Computed values

We ran PET-OMat-S (machine-learned potential) on tetragonal Cu2 Pt1 Rh1 [P4/mmm, tetragonal] (remark: without LO-TO splitting) and found that its highest zone-center phonon frequency is 221 cm⁻¹.
We ran DFT (PBEsol) on rhombohedral K1 La1 S2 [R-3m, rhombohedral] ((0001) biaxial strain, ε = +4.5%) (remark: without LO-TO splitting) and found that its highest zone-center phonon frequency is 220 cm⁻¹.